When TiWVC₂ in R3m, #160 is calculated with SCAN (remark: doubtful: it includes the strain energy of another functional's geometry), the E_f is -0.51 eV atom⁻¹.